Simulation summary

[r2SCAN] melt-quenched amorphous InGaZnO₄ (quench rate 3 K/ps), Ga atom (bonded to 5 O; 3.52 Å from the defect) at an O vacancy (charge 0; the missing O was bonded to 3 In and 1 Zn; nearest metals In at 1.4 Å, In at 2.0 Å, In at 2.7 Å, Zn at 2.7 Å and Ga at 3.1 Å) (remark: such values missed their lab check; a learned potential made the glass; it may ionize in a larger cell; the sign means little, as η is near 1): ⁷¹Ga quadrupole coupling constant (C_Q) = -17.3 MHz, EFG asymmetry parameter η = 0.99
[r²SCAN+rVV10] OSG network (SiCOH) of composition Si₃₀C₁₀O₅₅H₃₀ with a third as many CH3 groups as silicon atoms, one Xe atom, diffusion bottleneck in a single cell, its center 1.43 Å from the closest atom of the guest-free glass, closest contact d(Xe–H) = 2.93 Å (remark: not checked against measurements; the glass is a bond-switching model; the top is approximate, as no saddle converged): ETS − E_gas for permeation (TS: highest point of the easiest path through the glass, gas: free-gas reference state) = 0.18 eV, migration energy Em (deepest site to the peak of the lowest-barrier path across the glass) = 0.45 eV, zero-point energy correction to the permeation barrier = 0.01 eV
[RPBE ΔSCF on r²SCAN+rVV10 geometries] Mo(110)-(2×1) with 0.5 ML of O in threefold hollow sites, C atom (in C2H5O; bonded to 2 H, O and C) of reacted SiMe3(OEt) (split into C3H9Si (on O) and C2H5O (on Mo)), surface coverage 0.89 nm⁻² (remark: not checked against measurements; other products may be lower): core-level C 1s binding-energy shift (relative to C bonded to 2 H, O and C in gaseous SiMe3(OEt), after adding the adsorbate-free surface's work function) = -0.83 eV
[PBE0-D3(BJ) on r²SCAN+rVV10 geometries] a-HfSiO₄, reaction Hf-O + H2 → Hf-H + H-O of one molecule with one Hf-O bond, one typical site with d(Hf–O) = 2.07 Å, CN(attacked Hf) = 6 O, CN(leaving O) = 1 Si + 2 Hf, angles at O = 100° and 141° to this bond (remark: a learned potential made the glass; the attacked bond doesn't fully break): calculated zone-centre energy gap of the cell at the reaction's saddle point = 4.72 eV, calculated Γ-point band gap of the product supercell = 5.60 eV